Computed values

formula, case, theory, remark, oxygen-17 quadrupolar coupling C_Q [MHz], EFG asymmetry parameter η
a-InGaZnO4 (cooling rate 270 K/ps), "O atom (bonded to 2 Ga and 1 Zn; 3.38 Å from the defect) at interstitial H (charge +1; as a hydroxyl; nearest metals Zn at 2.3 Å, Zn at 2.4 Å, Ga at 2.5 Å, Ga at 2.8 Å and In at 3.2 Å)", DFT-r2SCAN, such values missed their lab check; a learned potential made the glass, 5.69, 0.46